YbAuIn2 [Cmcm] | PET-OMat-S (machine-learned potential) | bulk modulus 76 GPa